{"compound": "MgRhSn3", "space_group": "C2/m", "method": "r²SCAN", "density of states at the Fermi energy including spin-orbit interaction [per eV per atom]": 0.31}
{"compound": "orthorhombic CsNiPu₂Se₄", "space_group": "Cmcm, #63", "method": "r2SCAN+rVV10", "density of states at the Fermi energy including spin-orbit interaction [per eV per atom]": 0.34}
{"compound": "tetragonal Ca₅Al₂Bi", "space_group": "I4/mcm, #140", "method": "r²SCAN", "density of states at the Fermi energy including spin-orbit interaction [per eV per atom]": 0.61}
{"compound": "tetragonal LaPd₄Bi₄", "space_group": "I4/m, #87", "method": "r2SCAN+rVV10", "density of states at the Fermi energy including spin-orbit interaction [per eV per atom]": 0.50}
{"compound": "orthorhombic V₂CrIr₅", "space_group": "Pbam, #55", "method": "r²SCAN", "density of states at the Fermi energy including spin-orbit interaction [per eV per atom]": 0.44, "cohesive energy E_c including the spin-orbit interaction [eV atom⁻¹]": 6.06}
{"compound": "monoclinic Ba₈IrIn₂", "space_group": "C2/m, #12", "method": "r²SCAN", "density of states at the Fermi energy including spin-orbit interaction [per eV per atom]": 0.76}
{"compound": "rhombohedral LaPdPt₂", "space_group": "R3̄m, #166", "method": "r²SCAN", "density of states at the Fermi energy including spin-orbit interaction [per eV per atom]": 0.66}
{"compound": "trigonal Ti₃NbSn₂N₂", "space_group": "P3m1, #156", "method": "r²SCAN", "density of states at the Fermi energy including spin-orbit interaction [per eV per atom]": 0.58}
{"compound": "tetragonal BaMgGaSn₂", "space_group": "I4̄m2, #119", "method": "r²SCAN", "density of states at the Fermi energy including spin-orbit interaction [per eV per atom]": 0.50}
{"compound": "monoclinic ZrTa₂Se₆", "space_group": "C2/m, #12", "method": "r2SCAN+rVV10", "density of states at the Fermi energy including spin-orbit interaction [per eV per atom]": 0.48}
{"compound": "tetragonal TiV₂W₅", "space_group": "I4/mmm, #139", "method": "r²SCAN", "density of states at the Fermi energy including spin-orbit interaction [per eV per atom]": 0.90, "cohesive energy E_c including the spin-orbit interaction [eV atom⁻¹]": 6.51}
{"compound": "hexagonal Y₃Rh₂Au₃", "space_group": "P6̄2m, #189", "method": "r²SCAN", "density of states at the Fermi energy including spin-orbit interaction [per eV per atom]": 0.46}
{"compound": "tetragonal Hf₄IrAg", "space_group": "P4/mmm, #123", "method": "r²SCAN", "density of states at the Fermi energy including spin-orbit interaction [per eV per atom]": 0.49}
{"compound": "cubic Ti₆IrGa", "space_group": "Pm3̄, #200", "method": "r²SCAN", "density of states at the Fermi energy including spin-orbit interaction [per eV per atom]": 0.67}
{"compound": "monoclinic Ni₂RhTe₂", "space_group": "P2₁/m, #11", "method": "r²SCAN", "density of states at the Fermi energy including spin-orbit interaction [per eV per atom]": 0.48}
{"compound": "tetragonal ZrPd₆Au₂", "space_group": "P4₂/mnm, #136", "method": "r²SCAN", "density of states at the Fermi energy including spin-orbit interaction [per eV per atom]": 0.39}
{"compound": "cubic ScIr₇", "space_group": "Fm3̄m, #225", "method": "r²SCAN", "density of states at the Fermi energy including spin-orbit interaction [per eV per atom]": 0.63, "cohesive energy E_c including the spin-orbit interaction [eV atom⁻¹]": 6.48}
{"compound": "monoclinic Hf₂CoGa₃", "space_group": "Cm, #8", "method": "r²SCAN", "density of states at the Fermi energy including spin-orbit interaction [per eV per atom]": 0.43}
{"compound": "tetragonal Ca₂IrCu₃Ga₄", "space_group": "P4̄m2, #115", "method": "r²SCAN", "density of states at the Fermi energy including spin-orbit interaction [per eV per atom]": 0.36}
{"compound": "monoclinic Ba₃Ca₂Au₄", "space_group": "C2/m, #12", "method": "r²SCAN", "density of states at the Fermi energy including spin-orbit interaction [per eV per atom]": 0.79}
{"compound": "orthorhombic ordered Hf₀.₅Ti₀.₅Mo₇", "space_group": "Cmmm, #65", "method": "r²SCAN", "density of states at the Fermi energy including spin-orbit interaction [per eV per atom]": 0.49}
{"compound": "orthorhombic Ca₄IrZn₃", "space_group": "Pmm2, #25", "method": "r²SCAN", "density of states at the Fermi energy including spin-orbit interaction [per eV per atom]": 0.60, "cohesive energy E_c including the spin-orbit interaction [eV atom⁻¹]": 2.70}
{"compound": "orthorhombic Pd₂Pt₅Sb", "space_group": "Pbam, #55", "method": "r²SCAN", "density of states at the Fermi energy including spin-orbit interaction [per eV per atom]": 0.76}
{"compound": "tetragonal Fe₄Ni₁₅Pt", "space_group": "P4/mmm, #123", "method": "r²SCAN", "density of states at the Fermi energy including spin-orbit interaction [per eV per atom]": 0.72, "cohesive energy E_c including the spin-orbit interaction [eV atom⁻¹]": 4.72}
{"compound": "tetragonal Sc₂IrGa₈", "space_group": "P4/mmm, #123", "method": "r²SCAN", "density of states at the Fermi energy including spin-orbit interaction [per eV per atom]": 0.33}
{"compound": "tetragonal V₂MoPt", "space_group": "P4/mmm, #123", "method": "r²SCAN", "density of states at the Fermi energy including spin-orbit interaction [per eV per atom]": 0.90}
{"compound": "monoclinic Ta₂NbMo₂", "space_group": "C2/m, #12", "method": "r²SCAN", "density of states at the Fermi energy including spin-orbit interaction [per eV per atom]": 0.75}
{"compound": "tetragonal Sr₂Au₇Bi", "space_group": "P4̄m2, #115", "method": "r²SCAN", "density of states at the Fermi energy including spin-orbit interaction [per eV per atom]": 0.32}
{"compound": "triclinic C₂₄H₂₄Cl₆Sb", "space_group": "P1̄, #2", "method": "r2SCAN+rVV10", "density of states at the Fermi energy including spin-orbit interaction [per eV per atom]": 0.04}
{"compound": "orthorhombic Hg₃Se₂S", "space_group": "Cmc2₁, #36", "method": "r2SCAN+rVV10", "density of states at the Fermi energy including spin-orbit interaction [per eV per atom]": 0.002}
{"compound": "orthorhombic Ag₃AuZn₃", "space_group": "Cmmm, #65", "method": "r²SCAN", "density of states at the Fermi energy including spin-orbit interaction [per eV per atom]": 0.26}
{"compound": "orthorhombic Zr₃Co₂Ir", "space_group": "Cmmm, #65", "method": "r²SCAN", "density of states at the Fermi energy including spin-orbit interaction [per eV per atom]": 0.59, "cohesive energy E_c including the spin-orbit interaction [eV atom⁻¹]": 5.95}